Task: estimate the B1WC result for HgGaBr4 (space group P-1) (at 4.5 GPa).
Answer: calculated E<sub>g</sub> 3.4 eV